DFT results

According to DFT-r2SCAN, Na8Ta2S9 (space group P-1) has an E_form of -1.30 eV per atom.